Compound, Symmetry, Case, Functional, Bond length r(P–H) in the defect centre [Å]
HfSiO4, I41/amd, "P on Si's site next to interstitial H, charge 0, Cs symmetry", PBEsol at r²SCAN's lattice, 1.410